crystal & theory & remark & adsorption energy at the step foot, relative to the free atom (negative = bound) [eV] \\
\hline
single Ru adatom at the triangular-microfacet B-type step edge of Ru(0001), Al-substituted at every third edge site & RPBE & the same calculation in r2SCAN+rVV10 missed its lab check on metal adatoms; functionals disagree on its spin; the added element's arrangement is assumed & -5.130 \\